First-principles data

Within r²SCAN, Sc2Pt4GeSi [Amm2] is found to have a bare intraband plasma frequency ħω_p of 3.72 eV, a minimum unscreened ħω_p over polarizations of 2.72 eV, an energy of the lowest-lying plasmon of 16.80 eV, a total solar absorptance of an opaque surface of 51 %, a visible light transmission (VLT) through a 10 nm film of 20 % and a hyperbolic spectral bandwidth Δ(ħω) of 0.19 eV.
Within r²SCAN, hexagonal Pd2Ge is found to have a bare intraband plasma frequency ħω_p of 4.89 eV, a minimum unscreened ħω_p over polarizations of 4.55 eV, an energy of the lowest-lying plasmon of 15.94 eV, a total solar absorptance of an opaque surface of 43 %, a visible light transmission (VLT) through a 10 nm film of 18 % and a hyperbolic spectral bandwidth Δ(ħω) of 0.00 eV.
Ca5Ag2N2 [C2/m] was studied in r²SCAN+rVV10, where its bare intraband plasma frequency ħω_p equals 2.08 eV, its minimum unscreened ħω_p over polarizations equals 1.82 eV, its energy of the lowest-lying plasmon equals 10.01 eV, its total solar absorptance of an opaque surface equals 56 %, its visible light transmission (VLT) through a 10 nm film equals 39 % and its hyperbolic spectral bandwidth Δ(ħω) equals 0.00 eV.
Within r²SCAN, Zr4C2PS [P-6m2] is found to have a bare intraband plasma frequency ħω_p of 3.69 eV, a minimum unscreened ħω_p over polarizations of 2.04 eV, an energy of the lowest-lying plasmon of 19.46 eV, a total solar absorptance of an opaque surface of 50 %, a visible light transmission (VLT) through a 10 nm film of 37 % and a hyperbolic spectral bandwidth Δ(ħω) of 0.07 eV.
Within r²SCAN, MoPdPt [Pnma] is found to have a bare intraband plasma frequency ħω_p of 5.36 eV, a minimum unscreened ħω_p over polarizations of 3.78 eV, a total solar absorptance of an opaque surface of 35 %, a visible light transmission (VLT) through a 10 nm film of 11 %, a hyperbolic spectral bandwidth Δ(ħω) of 0.00 eV and an average interband dielectric loss factor ε″ over the 800–2500 nm band of 47.
Within r²SCAN, Sr3Cu2Sn7 [Cmmm] is found to have a bare intraband plasma frequency ħω_p of 3.77 eV, a minimum unscreened ħω_p over polarizations of 2.56 eV, an energy of the lowest-lying plasmon of 12.19 eV, a LSPR quality factor −ε′/ε″ (λ = 633 nm) of 0.43, a total solar absorptance of an opaque surface of 34 % and a visible light transmission (VLT) through a 10 nm film of 27 %.
Y2Cu2Zn15 [R-3m] was studied in r²SCAN, where its bare intraband plasma frequency ħω_p equals 4.17 eV, its minimum unscreened ħω_p over polarizations equals 3.95 eV, its energy of the lowest-lying plasmon equals 12.73 eV, its LSPR quality factor −ε′/ε″ (λ = 633 nm) equals 0.19, its total solar absorptance of an opaque surface equals 34 % and its visible light transmission (VLT) through a 10 nm film equals 24 %.
Within r²SCAN, Ag4BiP10 [R3m] is found to have a bare intraband plasma frequency ħω_p of 2.14 eV, a minimum unscreened ħω_p over polarizations of 1.48 eV, an energy of the lowest-lying plasmon of 16.90 eV, an interband absorption onset energy of 0.40 eV, a total solar absorptance of an opaque surface of 64 % and a visible light transmission (VLT) through a 10 nm film of 41 %.
Within r²SCAN, CaZnAl [Pnma] is found to have a bare intraband plasma frequency ħω_p of 3.87 eV, a minimum unscreened ħω_p over polarizations of 3.09 eV, an energy of the lowest-lying plasmon of 12.42 eV, a LSPR quality factor −ε′/ε″ (λ = 633 nm) of 0.13, a total solar absorptance of an opaque surface of 39 % and a visible light transmission (VLT) through a 10 nm film of 20 %.
Ca2Rh5AlSi2 [P4/mbm] was studied in r²SCAN, where its bare intraband plasma frequency ħω_p equals 2.93 eV, its minimum unscreened ħω_p over polarizations equals 2.69 eV, its energy of the lowest-lying plasmon equals 13.39 eV, its total solar absorptance of an opaque surface equals 47 %, its visible light transmission (VLT) through a 10 nm film equals 29 % and its hyperbolic spectral bandwidth Δ(ħω) equals 0.00 eV.
La2CoIn [P4/mmm] was studied in r²SCAN, where its bare intraband plasma frequency ħω_p equals 3.84 eV, its minimum unscreened ħω_p over polarizations equals 3.47 eV, its energy of the lowest-lying plasmon equals 11.45 eV, its total solar absorptance of an opaque surface equals 42 %, its visible light transmission (VLT) through a 10 nm film equals 19 % and its hyperbolic spectral bandwidth Δ(ħω) equals 0.00 eV.
Within r²SCAN, TiTaGaN [P-6m2] is found to have a bare intraband plasma frequency ħω_p of 4.29 eV, a minimum unscreened ħω_p over polarizations of 2.48 eV, an energy of the lowest-lying plasmon of 17.00 eV, a total solar absorptance of an opaque surface of 44 %, a visible light transmission (VLT) through a 10 nm film of 21 % and a hyperbolic spectral bandwidth Δ(ħω) of 0.04 eV.
Within r²SCAN, Ca3Cu2Ga4 [C2/m] is found to have a bare intraband plasma frequency ħω_p of 3.94 eV, a minimum unscreened ħω_p over polarizations of 2.87 eV, an energy of the lowest-lying plasmon of 12.78 eV, a LSPR quality factor −ε′/ε″ (λ = 633 nm) of 0.62, a total solar absorptance of an opaque surface of 37 % and a visible light transmission (VLT) through a 10 nm film of 29 %.
Within r²SCAN, La3Ni8Zn3 [Immm] is found to have a bare intraband plasma frequency ħω_p of 2.83 eV, a minimum unscreened ħω_p over polarizations of 2.22 eV, an energy of the lowest-lying plasmon of 11.99 eV, a LSPR quality factor −ε′/ε″ (λ = 633 nm) of 0.04, a total solar absorptance of an opaque surface of 41 % and a visible light transmission (VLT) through a 10 nm film of 22 %.
HfZr3Ag2 [P4mm] was studied in r²SCAN, where its bare intraband plasma frequency ħω_p equals 3.56 eV, its energy of the lowest-lying plasmon equals 13.22 eV, its total solar absorptance of an opaque surface equals 42 %, its visible light transmission (VLT) through a 10 nm film equals 19 %, its hyperbolic spectral bandwidth Δ(ħω) equals 0.00 eV and its average interband dielectric loss factor ε″ over the 800–2500 nm band equals 34.
Sr2Rh6As5 [I4/mmm] was studied in r²SCAN, where its bare intraband plasma frequency ħω_p equals 3.39 eV, its minimum unscreened ħω_p over polarizations equals 2.66 eV, its energy of the lowest-lying plasmon equals 16.23 eV, its total solar absorptance of an opaque surface equals 47 %, its visible light transmission (VLT) through a 10 nm film equals 29 % and its hyperbolic spectral bandwidth Δ(ħω) equals 0.00 eV.